Simulation summary

At the r2SCAN level, ZnBaSi [P-6m2, no. 187] shows an electric field gradient Vzz at Ba of -9.72 ×10²¹ V/m², an EFG asymmetry parameter η at the Ba site of 0.00, an absolute value of the nuclear quadrupole coupling constant of barium of 55.5 MHz, a highest Ba NQR frequency of 27.7 MHz, an electric field gradient Vzz at Zn of 11.9 ×10²¹ V/m² and an EFG asymmetry parameter η at the Zn site of 0.00.

At the HSE06 level, ZrPoS [P3m1, no. 156] shows a calculated energy band gap of 0.0 eV.

According to r2SCAN, Al3Cu2PdZrSc2 [Amm2, no. 38] has a CIELAB lightness of 76, a redness (a*) of 0.00, a CIE 1976 b* coordinate of 1 and a C* of 1.

According to r2SCAN, Pd2ZrLaSb2 [P-3m1, no. 164] has a Fermi-level density of states of 0.21 per eV per atom.

According to r2SCAN+rVV10, La6P2OSe3 [C2/m, no. 12] has a volume of 26 Å³/atom.

According to r2SCAN, Al2NiTa6 [P-62m, no. 189] has a N(EF) with SOC of 0.55 per eV per atom and a cohesion energy calculated with SO coupling of 6.53 eV/atom.

According to r2SCAN, AlZnF5 [C2/c, no. 15] has a mean Bader charge on zinc atoms of 1.56 e, a mean Bader charge on aluminum atoms of 2.65 e and a mean Bader charge on fluorine atoms of -0.84 e.

At the r2SCAN level, GaFe2YC [Cmcm, no. 63] shows a product of resistivity and electron mean free path along the least favourable axis of 55.7 ×10⁻¹⁶ Ω m².

At the r2SCAN level, Ta6IrSb [Pm-3] shows an unscreened Drude ħω_p of 2.39 eV, a lowest-energy plasmon of 21.85 eV, an opaque-surface solar absorptance α_sol of 39 %, a fraction of daylight transmitted by a 10-nm-thick film of 13 % and a mean imaginary dielectric constant ε₂ due to interband transitions at wavelengths of 800 to 2500 nm of 42.

At the r2SCAN level, GaZnLa2 [P4/mmm, no. 123] shows a stiffness matrix element C11 of 72.6 GPa, a stiffness matrix element C12 of 36.7 GPa, a stiffness matrix element C13 of 40.1 GPa, a stiffness matrix element C33 of 75.9 GPa, a stiffness matrix element C44 of 31.8 GPa and a stiffness matrix element C66 of 35.5 GPa.

According to r2SCAN+rVV10, C8H11NO7 [P-1, no. 2] has an energy separation ΔE to the next valence band of 0.56 eV.

According to r2SCAN, AlAu4MgSc2 [R-3m, no. 166] has a bulk elastic modulus of 116 GPa.

According to r2SCAN, Al4RhRu3 [I4/mmm, no. 139] has a N_4d(EF) of Ru in states/(eV·Ru atom) of 1.06, a N_4d(EF) of Rh in states/(eV·Rh atom) of 0.35 and a N_3p(EF) of Al in states/(eV·Al atom) of 0.14.

At the r2SCAN level, ZnBF5 [C2/c, no. 15] shows a pressure derivative of the band gap of -9.2 meV/GPa, a calculated band gap volume deformation potential of 0.23 eV, a calculated direct band gap deformation potential ∂Eg,dir/∂ln V of 0.23 eV and a bulk modulus under hydrostatic loading of 25.4 GPa.

At the r2SCAN+U level, KCoSe2O8 [C2/m, no. 12] shows an effective mass of electrons along the crystallographic a axis of 4.5 mₑ and an effective mass of electrons along the crystallographic b axis of 8.7 mₑ.

According to r2SCAN, Pt2Mg3Ba [C2/m, no. 12] has an interband contribution to ε2 at 3 eV of 7.9 and an interband contribution to ε2 at 5 eV of 3.6.